{"formula": "LaAlO3", "sg": "I4/mcm", "xc": "SevenNet-0 (machine-learned potential)", "energy of formation [eV per atom]": -3.3, "measured": "LaAlO3 (perovskite, R-3c): formation enthalpy -1801.6 kJ/mol (298 K)"}
{"formula": "cubic PtW2", "sg": "Fm-3m", "xc": "r2SCAN", "lowest optical phonon at the zone centre (negative if imaginary) [cm⁻¹]": 129.3}
{"formula": "Sr2HfPbO6", "sg": "C2/m", "xc": "MS2", "mean electron mass [electron masses]": 0.39}
{"formula": "hexagonal Fe12Zr2P7", "sg": "P-6", "xc": "PBE", "largest spin moment on one atom [μB]": 1.150}
{"formula": "cubic ZnS", "case": "[001]–[110] shear strain: +2.4%", "xc": "HSE06@PBE", "calculated smallest direct gap [eV]": 3.326, "measured": "unstrained ZnS (sphalerite, F-43m): band gap 3.6 eV"}
{"formula": "trigonal AlCuCo", "sg": "P3m1", "xc": "r2SCAN", "density of states within about 0.2 eV of the Fermi level [states/eV per atom]": 0.391, "mean Fermi velocity [10⁵ m/s]": 4.794, "spin polarisation near the Fermi level [%]": -5.40, "largest spin moment on one atom [μB]": 1.478}
{"formula": "Sm2FeGe3", "sg": "P6/mmm", "xc": "PBE", "energy of formation [eV per atom]": -0.6}
{"formula": "trigonal SnLi2N2", "sg": "P-3m1", "case": "+1.5% axial strain in the [0001] direction", "xc": "PBE", "mean electronic relative permittivity": 6.204, "long-wavelength refractive index (mean over directions)": 2.491, "birefringence (extraordinary less ordinary index)": -0.279}
{"formula": "rhombohedral Al4InP5", "sg": "R3m", "case": "-3% axial strain in the [0001] direction", "xc": "GFN1-xTB (tight binding)", "energy relative to the unstrained cell [meV/atom]": 7.210, "uniaxial stress, positive in tension [GPa]": -3.417}
{"formula": "cubic SnOS", "sg": "P213", "case": "+2% axial strain in the [110] direction", "xc": "LDA", "volume [Å³ per atom]": 15}
{"formula": "rock-salt GaN", "case": "(001)-plane biaxial strain: -4.5%, cell clamped out of plane", "xc": "SevenNet-0+D3(BJ) (machine-learned potential)", "energy relative to the unstrained cell [meV/atom]": 78.01, "mean in-plane stress, positive in tension [GPa]": -30.58}
{"formula": "InB2AsBi2", "sg": "Cm", "xc": "PET-OMAD-S (machine-learned potential)", "energy of formation [eV per atom]": 0.5}